First-principles data

According to hybrid DFT (HSE06), Tl4Bi3Sb (I4/mmm) has an atomic volume of 31.1 A^3/atom.
At the DFT (r2SCAN) level, tetragonal intermetallic TiPt2Al5 (I4/mmm, tetragonal) shows an electronic DOS in a window of about ±0.2 eV centered on the Fermi energy of 0.286 states/eV per atom, a Voigt–Reuss–Hill shear modulus of 76.98 GPa, a Hill-averaged Young's modulus of 194.5 GPa, an elastic constant C11 of 227.6 GPa, an elastic constant C12 of 75.20 GPa and an elastic constant C13 of 96.75 GPa.